First-principles data

(0001)-oriented Mg5Ni2Sb2Te4Zn surface (No. 160) | r²SCAN (remark: on the first side of (0001), next to Ni) | transition-state energy for splitting H2 in r2SCAN -0.56 eV
(0001)-oriented CSbV2 surface (No. 166) | r²SCAN (remark: on (0001), next to V) | transition-state energy for splitting H2 in r2SCAN 0.02 eV